Simulation summary

Al₃Ta₅C (P6₃/mcm, hexagonal), Fe in an interstitial position (Feᵢ) / r²SCAN (remark: with one C atom pushed out of its site) / volume change on inserting one Fe atom 15.3 Å³